DFT results

Formula  System  Method  Remark  Result
aqueous cleavage of the Si-O bond of SiF-O at a corner of the cage Si4O6, whose other corners bear H (a cluster model of SiO2) by H3PO4  3 additional explicit waters, etchant concentration 1 mol/L, associative mechanism, alternative to the lowest-energy path located  LC-ωPBE-D3(BJ)/SMD//B3LYP-D4  this method missed its lab check  Gibbs free energy barrier at 25 °C (largest rise from the reactants or any preceding minimum) 36.7 kJ/mol
cleavage of the Si-N bond in Si(NHSiH3)2F-NHSiH3 (Si3N4 cluster model) by aqueous F⁻ in the presence of NH4⁺  associative mechanism, 3 additional explicit waters, preformed etchant complex at 1 mol/L  LC-ωPBE-D3(BJ)/SMD//B3LYP-D4  this method missed its lab check; ωB97M-V's Si-N barriers are far below those from measured etch rates  Gibbs free energy barrier at 25 °C (largest rise from the reactants or any preceding minimum) 49.6 kJ/mol; log10 k (Eyring, per bond, k in s⁻¹, 25 °C, 1 M preassociated etchant) 4.1
aqueous cleavage of the Si-O bond of Si(OH)2-O in the ring Si(OH)2O(SiH2O)2 (a cluster model of strained SiO2) by acid hydrolysis with H3O⁺  3 extra explicit H2O, [etchant] = 1 M, associative pathway  ωB97M-V/SMD//B3LYP-D4  this method missed its lab check; probably too high, as the hydronium must stay beside the bond  Gibbs free energy barrier at 25 °C (largest rise from the reactants or any preceding minimum) 93.7 kJ/mol; log10 of the reaction rate per bond in 1/s from the Eyring equation at 25 °C with 1 M etchant -3.6; log_10 of the per-bond second-order Eyring rate constant (M⁻¹ s⁻¹) at 25 °C in the dilute limit -3.6
aqueous Si–N hydrolysis of the Si(NHSiH3)(NH2)2-NH2 cluster model of SiN_x with water as the attacking species  competing associative path, not the lowest found, 3 extra explicit waters, pure water  PBE0-D3(BJ)/SMD//B3LYP-D4  this method missed its lab check; ωB97M-V's Si-N barriers are far below those from measured etch rates  Gibbs free energy barrier at 25 °C (largest rise from the reactants or any preceding minimum) 72.5 kJ/mol
aqueous cleavage of the Si-Si bond of Si(OH)-Si across the dimer of a nine-atom cage cut from Si(100) and capped with H (a cluster model of silicon) by water  extra explicit H2O: 3, medium: pure water, mechanism: direct with no adduct  LC-ωPBE-D3(BJ)/SMD//B3LYP-D4  this method missed its lab check; a lower path may exist  Gibbs free energy barrier at 25 °C (largest rise from the reactants or any preceding minimum) 85.6 kJ/mol; log10 of the Eyring rate constant per bond (s⁻¹) in pure water at 25 °C -2.2
the aqueous cleavage of the Si-O bond of Si(OSiH3)(OH)2-OSiH3 (a cluster model of SiO2) by HF with HCl  3 further explicit waters, etchant at 1 mol/L, its parts already together, associative path  PBE0-D3(BJ)/SMD//B3LYP-D4  this method missed its lab check  Gibbs free energy barrier at 25 °C (largest rise from the reactants or any preceding minimum) 65.2 kJ/mol; log10 k (Eyring, per bond, k in s⁻¹, 25 °C, 1 M preassociated etchant) 1.4
aqueous oxidation of the Si-Si bond of Si(OH)-Si at a corner of a ten-atom cage cut from silicon and capped with H, as on a (111) face (a cluster model of silicon) by HO2⁻  3 more waters included explicitly, 1 mol dm⁻³ etchant, oxidation proceeds stepwise  r2SCAN-D4/SMD//B3LYP-D4  this method missed its lab check  Gibbs free energy barrier at 25 °C (largest rise from the reactants or any preceding minimum) 41.2 kJ/mol; log10 of the reaction rate per bond in 1/s from the Eyring equation at 25 °C with 1 M etchant 5.6
splitting of the Si(OH)2-Si bond by HF2⁻ at a (100)-type edge atom of a water-solvated ten-atom silicon cage with dangling bonds saturated by hydrogen  3 extra explicit H2O, [etchant] = 1 M, associative pathway  r2SCAN-D4/SMD//B3LYP-D4  this method missed its lab check  Gibbs free energy barrier at 25 °C (largest rise from the reactants or any preceding minimum) 40.8 kJ/mol; log10 of the reaction rate per bond in 1/s from the Eyring equation at 25 °C with 1 M etchant 5.6
SiH2(GeH3)-GeH3 + NH4⁺/F⁻ (aqueous Si–Ge cleavage, SiGe cluster model)  reactants plus 3 explicit H2O, preformed etchant complex conc. 1 M, direct non-adduct route  PBE0-D3(BJ)/SMD//B3LYP-D4  this method missed its lab check; rough, as its top isn't a saddle; a lower path may exist; ωB97M-V's barriers for Ge and SiGe are far above those from measured etch rates  Gibbs free energy barrier at 25 °C (largest rise from the reactants or any preceding minimum) 106.5 kJ/mol; log10 k (Eyring, per bond, k in s⁻¹, 25 °C, 1 M preassociated etchant) -5.9
reaction of water with GeH(GeH3)2-H (a cluster model for germanium) that breaks the Ge-H bond in aqueous solution  1 further explicit water, in pure water, direct path with no adduct  ωB97M-V/SMD//B3LYP-D4  this method missed its lab check; ωB97M-V's barriers for Ge and SiGe are far above those from measured etch rates  Gibbs free energy barrier at 25 °C (largest rise from the reactants or any preceding minimum) 211.9 kJ/mol; log10 of the Eyring rate constant per bond (s⁻¹) in pure water at 25 °C -24.3
aqueous cleavage of the B-O bond of B(OH)2-OSi(OH)3 (a cluster model of borosilicate glass) by HF with H3PO4  1 M pre-complexed etchant, +3 explicit H2O, associative route, alternative to the lowest route found  PBE0-D3(BJ)/SMD//B3LYP-D4  this method missed its lab check  Gibbs free energy barrier at 25 °C (largest rise from the reactants or any preceding minimum) 60.6 kJ/mol
H3PO4-mediated Si–O bond scission in the SiO2 model cluster Si(OSiH3)(OH)F-OSiH3 in water  3 extra explicit H2O, [etchant] = 1 M, associative pathway  ωB97M-V/C-PCM//B3LYP-D4  this method missed its lab check  Gibbs free energy barrier at 25 °C (largest rise from the reactants or any preceding minimum) 58.7 kJ/mol; log10 of the reaction rate per bond in 1/s from the Eyring equation at 25 °C with 1 M etchant 2.5
B-N hydrolysis step in acidic wet etching of SiBN (modeled by the B(OH)2-NHSiH3 cluster) with aqueous H3O⁺  3 extra explicit H2O, [etchant] = 1 M, associative pathway  PBE0-D3(BJ)/SMD//B3LYP-D4  this method missed its lab check  Gibbs free energy barrier at 25 °C (largest rise from the reactants or any preceding minimum) 53.9 kJ/mol; log10 of the reaction rate per bond in 1/s from the Eyring equation at 25 °C with 1 M etchant 3.4
Si-N bond-breaking reaction in wet etching of silicon nitride by aqueous F⁻ (cluster model Si(OH)3-NHSiF3)  3 extra explicit H2O, [etchant] = 1 M, associative pathway  r2SCAN-D4/SMD//B3LYP-D4  this method missed its lab check; ωB97M-V's Si-N barriers are far below those from measured etch rates  Gibbs free energy barrier at 25 °C (largest rise from the reactants or any preceding minimum) 67.8 kJ/mol; log10 of the reaction rate per bond in 1/s from the Eyring equation at 25 °C with 1 M etchant 0.9
the aqueous cleavage of the Si-Cl bond of SiCl(OH)2-Cl by HF2⁻  3 further explicit waters, etchant at 1 mol/L, associative path  r2SCAN-D4/SMD//B3LYP-D4  this method missed its lab check  Gibbs free energy barrier at 25 °C (largest rise from the reactants or any preceding minimum) 32.4 kJ/mol; log10 of the reaction rate per bond in 1/s from the Eyring equation at 25 °C with 1 M etchant 7.1
aqueous cleavage of the Ge-Cl bond of Ge(OH)3-Cl by HF with H3O⁺  associative mechanism, 3 additional explicit waters, preformed etchant complex at 1 mol/L  ωB97M-V/SMD//B3LYP-D4  this method missed its lab check  Gibbs free energy barrier at 25 °C (largest rise from the reactants or any preceding minimum) 43.4 kJ/mol; log10 k (Eyring, per bond, k in s⁻¹, 25 °C, 1 M preassociated etchant) 5.2